LiTlSr2Br6 (R3); r2SCAN+rVV10; distance to the next valence band 0.70 eV
monoclinic C₁₆H₁₂N₂O₂ (P2₁/c); r2SCAN+rVV10; distance to the next valence band 0.00 eV
orthorhombic BaSrPdF₆ (Aea2); r2SCAN; distance to the next valence band 0.00 eV
tetragonal K₂NaDyF₆ (I4/m); r2SCAN; distance to the next valence band 0.00 eV
tetragonal TlAcOBr₂ (P4/nmm); r2SCAN+rVV10; distance to the next valence band 0.08 eV
orthorhombic trisodium phosphate (Na₃PO₄) (Pmn2₁); r2SCAN; distance to the next valence band 0.00 eV
CsAgBaCl4 (P21/m); r2SCAN+rVV10; distance to the next valence band 0.00 eV
triclinic K₂UO₂(C₂O₄)(SO₄)·3H₂O (P1̄); r2SCAN+U; distance to the next valence band 0.05 eV
wurtzite-derived Mg2SbN3 (Cmc21); r2SCAN; distance to the next valence band 0.15 eV
monoclinic SrCaMgSi₂O₇ (P2₁); r2SCAN; distance to the next valence band 0.00 eV
monoclinic Na₃ThBr₇ (Cm); r2SCAN+rVV10; distance to the next valence band 0.06 eV
monoclinic Li₃YAc₂Se₆ (C2/m); r2SCAN+rVV10; distance to the next valence band 0.22 eV
monoclinic ordered MgZr₀.₅Ti₀.₅N₂ (P2/m); r2SCAN; distance to the next valence band 0.00 eV
C2H2AgN3 (P-1); r2SCAN+rVV10; distance to the next valence band 0.02 eV
orthorhombic Mg₂SbO₂(AsO₄) (Cmcm); r2SCAN; distance to the next valence band 0.34 eV
monoclinic C₁₄H₆N₄O₇ (P2₁); r2SCAN+rVV10; distance to the next valence band 0.00 eV
monoclinic C₆H₅NS₄ (P2₁/c); r2SCAN+rVV10; distance to the next valence band 0.00 eV
C12H16S2 (Pc); r2SCAN+rVV10; distance to the next valence band 0.02 eV
PrP5O14 (P21/c); r2SCAN; distance to the next valence band 0.00 eV
orthorhombic TaC₂H₆TeCl₅ (Cmc2₁); r2SCAN+rVV10; distance to the next valence band 0.00 eV
triclinic sodium orthoplumbate (Na₄PbO₄) (P1̄); r2SCAN; distance to the next valence band 0.00 eV
Rb2AsOF5 (I4mm); r2SCAN; distance to the next valence band 0.00 eV
Cs2GeCl4 (I4/mmm); r2SCAN+rVV10; distance to the next valence band 2.41 eV
orthorhombic LiCuThS₃ (Cmcm); r2SCAN; distance to the next valence band 0.04 eV